According to HSE06 hybrid DFT, Ti4Mo2Ge5 (space group C2/c) has an average DOS within approximately ±0.4 eV of the Fermi level of 0.415 states/eV per atom.
According to r2SCAN meta-GGA, a neutral Te interstitial in BaMo6Te8 (space group R-3) (30-atom cell) has a largest atomic shift in the host crystal of 1.001 Å.
At the r2SCAN meta-GGA level, a Cd atom occupying an Al lattice site (site 2 of 2) in ScAlN2 (space group P2/m) (sublattice concentration 1/6) (remark: doubtful: the moment doesn't fit the electron count, so bands are partly filled on this k-mesh) shows a total magnetic moment per cell of 0.659 Bohr magnetons and a highest spin moment of any atom of 0.113 Bohr magnetons.
At the r2SCAN meta-GGA level, the (110) surface of Mg4ScSe5 (space group I4/mmm) (10.8 Å thick film) shows a workfunction of 2.68 eV.
At the SevenNet-l3i5 (machine-learned potential) level, a neutral Ag vacancy in Y3Pd3Ag2 (space group P63/mcm) (32-atom cell, chemical potentials of the pure elements) shows an energy of formation of 1.03 eV.
At the r2SCAN meta-GGA level, a Sn atom occupying a Mo lattice site in Cr3Si-type Mo3Al (sublattice concentration 1/24) shows a substitution energy of 2.36 eV.
At the r2SCAN meta-GGA level, a Cu atom occupying a Mg lattice site in MgV2O6 (space group C2/c) (sublattice concentration 1/4) shows a total magnetic moment per cell of 1 Bohr magnetons and a highest spin moment of any atom of 0.698 Bohr magnetons.
At the r2SCAN meta-GGA level, a neutral Pt vacancy (site 3 of 5) in MoCrPt14 (space group P4/mmm) (cell size N_atoms = 32) shows an average nearest-neighbor outward relaxation at the defect site of -0.043 Å and a largest atomic shift in the host crystal of 0.090 Å.
According to MEAM (force field), Mn2Cr6Co (space group Immm) (remark: doubtful: it relaxed to a cell whose proportions differ from the given one's by over 8%) has a mean atomic volume of 12.0 A^3/atom.
According to AM05, a neutral Na vacancy in FrNaH2 (space group P4/nmm) (cell size N_atoms = 32) (remark: doubtful: the moment doesn't fit the electron count, so bands are partly filled on this k-mesh) has a total magnetic moment per cell of 0.656 Bohr magnetons and a highest spin moment of any atom of 0.026 Bohr magnetons.
According to r2SCAN meta-GGA, LaZnAl (space group Pnma) has a formation enthalpy of -0.48 eV per atom.
According to HSE06 hybrid DFT, Nb5S2 (space group I4/mmm) has an average DOS within approximately ±0.4 eV of the Fermi level of 0.521 states/eV per atom.
According to DFT (PBEsol), a neutral Pd vacancy in PdCuTe4 (space group P2/m) (24-atom cell, chemical potentials of the pure elements) has an energy of formation of 1.72 eV.
According to r2SCAN meta-GGA, Ga substituting for Mg in BaMg2FeH8 (space group P-3m1) (1 in 6) has an a-axis length of 4.479 Å, a lattice parameter c of 6.993 Å, a mean shortest interatomic distance from the doping site of 1.713 Å and a relative change in volume per atom of -1.190 %.
At the vdW-DF2 level, an Ag atom occupying a Sr lattice site in NaCl-type SrO (sublattice concentration 1/16) (remark: doubtful) shows a total magnetic moment per cell of 0.998 Bohr magnetons and a highest spin moment of any atom of 0.172 Bohr magnetons.
According to r2SCAN+SOC, the (001) surface of BaRh4Sn6 (space group I-42m) (9.6 Å film) has a workfunction of 4.33 eV.
According to r2SCAN+rVV10, Mg3Sc2Co2 (space group P2/m) has an average DOS within approximately ±0.4 eV of the Fermi level of 0.687 states/eV per atom.
At the r2SCAN+SOC level, Pb substituting for Ge (site 2 of 3) in Y2CuNi3Ge4 (space group P-4m2) (1 in 12) shows an average DOS within approximately ±0.4 eV of the Fermi level of 0.433 states/eV per atom.
At the DFT (PBEsol) level, TaAgPdCu (space group P4/nmm) shows a mean atomic volume of 14.9 A^3/atom.
According to DFT (PBEsol), InAu7Ge2 (space group I4/mmm) has an elastic stiffness constant C33 of 135.3 GPa, an elastic stiffness constant C44 of 21.73 GPa, a VRH Poisson's ratio of 0.453, an aggregate compressional wave velocity V_P of 3.021 km/s, an isotropic aggregate V_S of 0.883 km/s and a Debye temperature from elastic constants of 113.2 K.
According to HISS+SOC, La3AuS6 (space group P-1) has an average electron effective mass of 1.05 m₀.
According to HSE06 hybrid DFT, Ta4V4Pd (space group Cm) has an average DOS within approximately ±0.4 eV of the Fermi level of 0.672 states/eV per atom and an energy of mixing ΔE_mix (reference states: Ta8Pd and V8Pd, both in space group I4/mmm) of 19.70 meV/atom.
According to GW (G₀W₀@PBEsol), MgCdZn2Se4 (space group Cm) has a calculated bandgap energy of 1.93 eV.
According to r2SCAN meta-GGA, a Si atom occupying a Sn lattice site in SnGe6 (space group P-1) (sublattice concentration 1/4) (remark: doubtful: it includes the strain energy of another functional's geometry) has a substitution energy of -0.11 eV.
According to HISS, the neutral Ag self-interstitial in Sr2AgZn (space group P4/mmm) (cell size N_atoms = 32) has an average DOS within approximately ±0.4 eV of the Fermi level of 0.598 states/eV per atom.
At the r2SCAN meta-GGA level, half-Heusler ZrNiGe (space group F-43m) shows an a-axis length of 5.857 Å, a density ρ of 7.358 g/cm3, a mean distance to the closest neighbouring atom of 2.536 Å and a closest atom–atom distance of 2.536 Å.
At the rSCAN level, the (11-20) surface of B2PSb (space group R3m) (8.6 Å thick film) shows a calculated minimum direct energy gap of 0.496 eV.
According to DFT (PBEsol), a (10-10)-oriented film of ScPtSn (thickness ~8 Å, Pd replacing the outermost Pt atoms) has a workfunction of 4.60 eV.
At the r2SCAN-L level, a neutral Al-on-Mg antisite (site 2 of 7) in Mg14AlSn (space group Amm2) (32-atom cell) (remark: doubtful) shows an average DOS within approximately ±0.4 eV of the Fermi level of 0.403 states/eV per atom.
At the N12-SX level, a N atom occupying an O lattice site (site 1 of 4) in La2TaNbO8 (space group C2) (sublattice concentration 1/16) shows a calculated widest band gap in the vicinity of the Fermi level of 2.578 eV, a calculated gap between the highest occupied and lowest unoccupied levels of 2.306 eV, a total magnetic moment per cell of 1 Bohr magnetons and a highest spin moment of any atom of 0.554 Bohr magnetons.
According to DFT (PBEsol), the (001) surface of RhIn4 (space group P4/mmm) (12.0 Å thick film) has a workfunction of 3.84 eV.
At the HSE06 hybrid DFT level, the (010) surface of Ta11Nb (space group Cmmm) (20.9 Å thick film) shows a calculated bandgap energy of 0.00 eV.